Computed values

bare TiN(100), surface Ti atom (bonded to 5 N, and to O of the adsorbate; level with the adsorbate-free surface's top heavy atom; one of 2 alike) beside reacted tBuCOOH (split into C5H9O2 (on Ti) and H (on Ti)), coverage 0.86 per nm²
functional: r2SCAN ΔSCF on r2SCAN+rVV10 geometries
remark: its lab check passed, but had no case like this; its calibration, in a metal, may not carry over; other products may be lower
Ti 2p3/2 binding energy (referenced to the Fermi level, calibrated to one measured line): 455.14 eV